First-principles data

When an O atom (bonded to 1 In and 2 Ga; 3.02 Å from the defect) at interstitial H (charge +1; as a hydroxyl; nearest metals Ga at 2.4 Å, Zn at 2.5 Å, In at 2.7 Å, Ga at 2.8 Å and In at 3.1 Å) in amorphous InGaZnO4 is calculated with r2SCAN (remark: such values missed their lab check; a learned potential made the glass), the quadrupole coupling C_Q of ¹⁷O is 5.35 MHz and the field-gradient asymmetry η is 0.59.